1. Mn2VGa (P4/mmm): r²SCAN+SOC orbital moment per Mn atom (M ∥ c) 0.010 Bohr magnetons, Mn orbital moment for magnetization along the a axis 0.011 Bohr magnetons
2. TiMnIr2 (P4/mmm, No. 123): r²SCAN+SOC m_orb(Mn) for M ∥ b 0.059 Bohr magnetons, orbital moment per Ir atom (M ∥ c) 0.017 Bohr magnetons
3. Rh2MnGa (P4/mmm, No. 123): r²SCAN+SOC orbital moment per Rh atom (M ∥ c) -0.002 Bohr magnetons, orbital moment per Mn atom (M ∥ c) 0.021 Bohr magnetons, m_orb(Rh) for M ∥ b 0.002 Bohr magnetons, m_orb(Mn) for M ∥ b 0.019 Bohr magnetons
4. ZrMn3B2 (P6/mmm): r²SCAN+SOC orbital moment per Mn atom (M ∥ c) 0.015 Bohr magnetons, Zr orbital moment for magnetization along the a axis -0.015 Bohr magnetons, Mn orbital moment for magnetization along the a axis 0.010 Bohr magnetons
5. CoRhAs (Pnma, No. 62): r²SCAN+SOC orbital moment per Co atom (M ∥ c) 0.026 Bohr magnetons
6. RbCrSnTe3 (P2_1/m, No. 11): r²SCAN+SOC orbital moment μL of Cr for spins parallel to [1 0 0.44] 0.025 Bohr magnetons
7. ZrCoAu (Cmcm): r²SCAN+SOC orbital moment per Zr atom (M ∥ c) -0.008 Bohr magnetons
8. ScZr2TiBi2 (I4mm, No. 107): r²SCAN+SOC μ_orb of Sc (spins ∥ [110]) 0.012 Bohr magnetons, μ_orb of Ti (spins ∥ [110]) -0.053 Bohr magnetons, orbital moment per Ti atom (M ∥ c) -0.028 Bohr magnetons
9. orthorhombic MnFeP: r²SCAN+SOC orbital moment per Mn atom (M ∥ c) 0.015 Bohr magnetons, Mn orbital moment for magnetization along the a axis 0.020 Bohr magnetons, Fe orbital moment for magnetization along the a axis 0.018 Bohr magnetons
10. MnRuPtAl (F-43m): r²SCAN+SOC μ_orb of Mn (spins ∥ [1 −1 1]) 0.028 Bohr magnetons, μ_orb of Pt (spins ∥ [1 −1 1]) 0.033 Bohr magnetons, μ_orb of Mn (spins ∥ [110]) 0.028 Bohr magnetons, μ_orb of Pt (spins ∥ [110]) 0.031 Bohr magnetons
11. ScCo2Ga3 (Cmcm, No. 63): r²SCAN+SOC Co orbital moment for magnetization along the a axis 0.048 Bohr magnetons, m_orb(Co) for M ∥ b 0.035 Bohr magnetons
12. VPdPt2 (P4/mmm, No. 123): r²SCAN+SOC orbital moment per Pd atom (M ∥ c) -0.007 Bohr magnetons, μ_orb of V (spins ∥ [110]) 0.003 Bohr magnetons, μ_orb of Pd (spins ∥ [110]) 0.002 Bohr magnetons, μ_orb of Pt (spins ∥ [110]) 0.065 Bohr magnetons
13. SrFeIrP2 (I-4m2): r²SCAN+SOC orbital moment per Fe atom (M ∥ c) -0.025 Bohr magnetons, orbital moment per Ir atom (M ∥ c) 0.008 Bohr magnetons, μ_orb of Fe (spins ∥ [110]) 0.072 Bohr magnetons, μ_orb of Ir (spins ∥ [110]) 0.016 Bohr magnetons
14. TlSnVI6 (P312, No. 149): r²SCAN+SOC orbital moment per I atom (M ∥ c) 0.020 Bohr magnetons, μ_orb of I (spins ∥ [1 −1 0]) 0.017 Bohr magnetons
15. Hf4FeCo2 (R-3m): r²SCAN+SOC Fe orbital moment for magnetization along the a axis 0.004 Bohr magnetons, orbital moment μL of Fe for spins parallel to [0.50 1 −0.68] 0.004 Bohr magnetons, orbital moment μL of Co for spins parallel to [0.50 1 −0.68] 0.045 Bohr magnetons
16. BaGd2PdO5 (P4/mbm, No. 127): r²SCAN+SOC orbital moment per Gd atom (M ∥ c) 0.015 Bohr magnetons, Gd orbital moment for magnetization along the a axis 0.016 Bohr magnetons